- MgPo in Fm-3m: the relaxation of a second structure type (r2SCAN+rVV10) change in DFT band gap on going to the zinc-blende structure 1.28 eV, volume difference of the zinc-blende polymorph relative to the original structure 27.8 %